First-principles data

| formula | symmetry | system | theory | remark | result | lab value |
|---|---|---|---|---|---|---|
| interstitial H near the interface of SiO2 on Si0.75Ge0.25(110) strained to Si | - | 0.6 Å into the Si0.75Ge0.25 from interface 2, bonded to 1 O at charge +1, bonded to 1 Si at charge -1 | TASK | one site in one model; its depth differs with its charge; the same calculation in HSE06 missed its lab check | +1/-1 CTL relative to the Si0.75Ge0.25 VBM 0.21 eV | - |
| elementary step CH3CH* → CH2CH* + H* on the N-terminated (10-11) surface of ε-phase TaN | - | - | optB88-vdW//rev-vdW-DF2 | the same calculation in rev-vdW-DF2 missed its lab check; the barrier may be too low, as DFT didn't follow the whole path | transition-state energy relative to the adsorbed reactant 0.56 eV | - |
| indium gallium zinc oxide InGaZnO4 | P2/m, No. 10 | interstitial gallium, cation-ordered structure, total magnetic moment 1 μB for q = +2 and 0 μB for q = +1, metastable configuration at q = +1 | DD-r2SCAN | one charge is never the lowest (negative U); the same atoms are lower as another defect | mass-weighted structural difference ΔQ = (Σ mi ΔR_i²)^½ between charge states +2 and +1 1.76 amu^½ Å; largest single-atom relaxation between charge states +2 and +1 0.13 Å | - |
| single gas-phase pair of neutral K and I atoms | - | lowest-energy electronic solution found, vs. two non-interacting atoms | scalar-relativistic PBE0 | not checked against measurements | two-body interaction energy at 1.2 Å separation 89.63 eV; two-body interaction energy at 1.3 Å separation 62.44 eV; two-body interaction energy at 1.4 Å separation 43.61 eV; two-body interaction energy at 1.5 Å separation 30.99 eV; two-body interaction energy at 1.6 Å separation 22.16 eV; two-body interaction energy at 1.8 Å separation 10.68 eV | - |
| a-HfO2/a-InGaZnO4 interface with a nearby oxygen vacancy | - | 3.1 Å from interface 1 in a-HfO2, coordinated by 3 Hf, EF at the a-InGaZnO4 VBM, chemical potential referenced to O2 molecules | HISS | one site in one model; a nearby site is lower; a lower state of another sort isn't counted; a lower structure may be missing; not checked against measurements | E_form(q = +2) -2.19 eV | - |
| Pca2₁ ZrO2 with 12.5% Ti on the cation sites | - | 0 GPa, Zr28Ti4O64 quasirandom supercell, single configuration | r2SCAN+rVV10 | - | mean atomic charge of Ti from Bader analysis 2.36 e; mean atomic charge of Zr from Bader analysis 2.69 e; mean atomic charge of O from Bader analysis -1.32 e | - |
| bare Ru(0001) slab | - | tetrakis(ethylmethylamido)hafnium adsorbed on a full inhibitor layer of aniline (bound by aniline → C6H6N* + ½ H2; 1.9 per nm²), 1.57 nm² periodic slab model | rev-vdW-DF2//r2SCAN+rVV10 | not checked against measurements | molecular adsorption energy (negative if bound) -1.01 eV | - |
| Si-doped antipolar o-HfO2 (Pbca) with Si on 3.12% of cation sites and 1.56% of O sites vacant without charge compensation | - | 0 GPa, Hf31SiO63 quasirandom supercell, single configuration | DFT (r2SCAN) | not checked against measurements | smallest pseudocubic lattice constant 5.001 Å; middle pseudocubic lattice parameter 5.073 Å; longest edge of the pseudocubic cell 5.236 Å | - |
| β-Si3N4 | P63/m | vanadium (V, which isn't a vacancy) on Si's site, in its lowest form at each charge | hybrid DFT (HSE06) | the supercell may bias an open shell's anisotropy; not checked against measurements | thermodynamic transition level ε(+1/0) relative to the valence band maximum at a hydrostatic volumetric strain of -1.5% 1.194 eV; thermodynamic transition level ε(+1/0) relative to the valence band maximum at a hydrostatic volumetric strain of +1.5% 1.099 eV; CTL (+1/0) referenced to the valence band edge, -2% in-plane biaxial strain on (001) 1.202 eV; CTL (+1/0) referenced to the valence band edge, +2% in-plane biaxial strain on (001) 1.080 eV; thermodynamic transition level (+1/0) relative to the valence band maximum, uniaxial stress along [100] giving -1% strain, energetically preferred orientation 1.148 eV; thermodynamic transition level (+1/0) relative to the valence band maximum, uniaxial stress along [100] giving +1% strain, energetically preferred orientation 1.136 eV | - |
| reaction HCOOH* → CHOH* + O* on Rh(211) precovered with 1.7 hfac per nm² | - | 1.78 nm² cell, hfac: hexafluoroacetylacetonate | rev-vdW-DF2 | this method missed its lab check on clean surfaces' barriers; the search may have missed a lower arrangement of the layer; the clean surface's cell may differ in width | TS energy shift, covered minus clean surface, gas-referenced 0.08 eV | - |
| substrate-free HfO2 film with a thickness of 8 cation layers, cut parallel to the (110) plane of the polar Pca21 crystal | - | polar axis [001], H2O-covered surfaces (1 H2O/36 Å² each) | PBEsol on r2SCAN+rVV10 geometries | not checked against measurements; sensitive to the arrangement of H | unsigned vacuum potential jump ΔV_vac between opposite faces 0.00 eV | - |
| gas-phase DI channel e⁻ + SbClBr2 → 2e⁻ + SbBr2⁺ + Cl | - | - | B2GP-PLYP-D3(BJ)//ωB97X-D3(BJ) | not checked against measurements | thermodynamic threshold (T = 0 K) 11.30 eV | - |
| indium zinc oxide (amorphous, 1 In per 3 Zn) | - | O atom (neighbours Zn at 1.89 Å (which has 4 O), Zn at 2.07 Å (5 O), In at 2.10 Å (6 O), In at 2.42 Å (6 O); 2.61 Å from the defect) at interstitial H (charge -1; as H on metal; nearest metals Zn at 1.6 Å, Zn at 1.9 Å, In at 2.9 Å, Zn at 3.0 Å and Zn at 3.0 Å) | LAK on r2SCAN geometries | such values missed their lab check; a learned potential made the glass; usually not the lowest form at this charge | oxygen-17 quadrupolar coupling C_Q 2.31 MHz; quadrupolar asymmetry parameter ηQ 0.36 | - |
| intermetallic Ti2Ag | I4/mmm, No. 139 | - | DFT (PBEsol) | - | cell parameter a 2.893 Å; lattice constant c 11.898 Å | a = 2.96, c = 11.85 Å (MoSi2 type (C11b), converted to the accepted unit cell) |
| the aqueous cleavage of the Si-O bond of Si(OSiH3)2(OH)-OSiH3 (a cluster model of SiO2) by NH2OH (by its O) | - | 3 further explicit waters, etchant at 1 mol/L, an alternative to the lowest path found, associative path | ωB97M-V/SMD//B3LYP-D4 | this method missed its lab check | Gibbs free energy barrier at 25 °C (largest rise from the reactants or any preceding minimum) 90.6 kJ mol⁻¹ | - |
| α-quartz O2Si | - | interstitial oxygen, charge +1, spin 1/2, about C1 symmetry, nucleus: Si with 4 O at 1.60 to 1.63 Å, 4.03 Å from the atom with the most spin | PBEsol on HSE06 geometries | - | spin density integrated over the atom's Voronoi cell 0.000 electrons | - |